Simulation summary

According to r2SCAN+rVV10, LuS2H (space group Cmc21) has a density of states effective mass of holes of 1.0 m₀, an effective DOS Nv (T = 300 K) of 2.5e+19 cm^-3 and a ΔE(VB1–VB2) of 0.06 eV.
At the r2SCAN+rVV10 level, C2H10Li2N2O8S2 (space group C2/c) shows a density of states effective mass of holes of 20 m₀, an effective DOS Nv (T = 300 K) of 2.3e+21 cm^-3 and a ΔE(VB1–VB2) of 0.00 eV.
According to r2SCAN+rVV10, BePH3 (space group C2) has a density of states effective mass of holes of 2.4 m₀, an effective DOS Nv (T = 300 K) of 9.1e+19 cm^-3 and a ΔE(VB1–VB2) of 1.35 eV.
According to r2SCAN+rVV10, Tl2BaTcBr8 (space group P2/m) has a density of states effective mass of holes of 2.7 m₀, an effective DOS Nv (T = 300 K) of 1.1e+20 cm^-3 and a splitting between the top valence band and the next same-spin band of 0.12 eV.
According to r2SCAN+rVV10, C28H22Cd3O20P4 (space group P-1) has a density of states effective mass of holes of 6.0 m₀, an effective DOS Nv (T = 300 K) of 3.7e+20 cm^-3 and a ΔE(VB1–VB2) of 0.00 eV.
According to r2SCAN+rVV10, InSeBr (space group C2/m) has a density of states effective mass of holes of 3.9 m₀, an effective DOS Nv (T = 300 K) of 2e+20 cm^-3 and a ΔE(VB1–VB2) of 0.54 eV.
At the r2SCAN+U+rVV10 level, V6O5F19 (space group P1) shows a density of states effective mass of holes of 10 m₀, an effective DOS Nv (T = 300 K) of 8.3e+20 cm^-3 and a splitting between the top valence band and the next same-spin band of 1.40 eV.
According to r2SCAN+rVV10, C6H16Cl4N2Pb (space group P21/c) has a density of states effective mass of holes of 1.3 m₀, an effective DOS Nv (T = 300 K) of 3.6e+19 cm^-3 and a ΔE(VB1–VB2) of 0.89 eV.